| Crystal | Symmetry | System | Method | Result |
|---|---|---|---|---|
| BaTaNbF6 (barium tantalum niobium fluoride) | P312, No. 149 | - | PET-MAD-S 1.6 (machine-learned potential) | arithmetic mean of the Voigt and Reuss shear moduli 28.62 GPa; modulus of elasticity (Hill average) 75.79 GPa; highest Γ-point phonon frequency of the simulation cell 507.8 1/cm; mixing enthalpy with respect to P-31m BaTa2F6 and P-31m BaNb2F6 -0.202 meV atom⁻¹; isotropic Poisson ratio (VRH) 0.324; aggregate compressional wave velocity VP 4.135 km/s |
| CuAl2-type FeGe2 | - | +0.8% biaxial strain in the (110) plane | SevenNet-0 (machine-learned potential) | min. optical phonon freq. at Γ (imag. as negative) -59.09 1/cm |
| BeZnTe2 (beryllium zinc telluride) | I-42d, No. 122 | - | PET-MAD-S 1.6 (machine-learned potential) | arithmetic mean of the Voigt and Reuss shear moduli 30.79 GPa; modulus of elasticity (Hill average) 76.69 GPa; C11 78.01 GPa; C12 37.24 GPa; C13 36.28 GPa; C33 76.34 GPa |
| In2AlAs2P | Cm, No. 8 | - | PBEsol | CBM effective mass 0.05 m_e |